We ran r²SCAN on Be2B2O5 [Imm2] and found that its heat of formation is -2.65 eV atom⁻¹.

When VZn2 [P6_3/mmc] is calculated with r²SCAN, the net spin moment is 0.00 Bohr magnetons per atom.

When BiScS3 [Pnma] is calculated with r2SCANh, the ε∞ is 9.03, the lowest Γ-point optical vibrational wavenumber is 34 cm⁻¹ and the highest zone-centre phonon wavenumber with the longitudinal-optical (LO) correction is 375 cm⁻¹.

When the (01-11) surface of Hg2Sn [P-3m1] is calculated with r2SCAN+rVV10, the electron work function is 4.19 eV.

We ran a learned potential, quasi-harmonic to first order, on a structure that the potential relaxed and DFT didn't on MgNi2In [Fm-3m] and found that its mean linear thermal expansivity at room temperature calculated with a machine-learned force field (MLFF) is 15.3 ppm/°C, its mean linear thermal expansion coefficient from 300 to 1000 K predicted by a machine-learning potential is 16.0 ppm/°C, its mean Grüneisen constant at room temperature using a machine-learned force field is 1.92, its MLIP-predicted isochoric thermal pressure coefficient at room temperature is 5.16 MPa/K, its αa(300 K) from a machine-learned interatomic potential is 15.3 ppm/°C and its linear thermal expansion coefficient along the b axis at room temperature from a machine-learned potential is 15.3 ppm/°C.

We ran r2SCAN+rVV10, from the optical spectrum on InSn4Sb7 [P-3m1] and found that its ħω_p (Drude) is 4.63 eV.

When GaAl3 [R-3m] (spin-orbit: if heavy) is calculated with r2SCAN with the coupling to phonons, the electronic heat capacity coefficient calculated with r2SCAN, after any correction for spin-orbit interaction is 5.43 mJ/(mol K²).

We ran r2SCAN+rVV10 on Ba3LaZr2Ti2N8 [Pm] and found that its G is 45 GPa and its modulus of elasticity in tension is 121 GPa.

We ran r2SCAN+rVV10 on Ba2CuGa3 [P-6m2] and found that its compression modulus is 44 GPa.

We ran optB86b-vdW on Rb4O [Cmmm] and found that its net spin moment is 0.00 Bohr magnetons per atom.

We ran r²SCAN on Cu2GaAl3 [P-4m2] and found that its G is 55 GPa and its modulus of elasticity in tension is 140 GPa.

When HgCd5O6 [C2/m] is calculated with HSE06, the heat of formation is -0.87 eV atom⁻¹.